When CoCu<sub>2</sub>O<sub>4</sub> [Fd-3m] is calculated with r2SCAN+U, the volume is 10.0 Å³ per atom.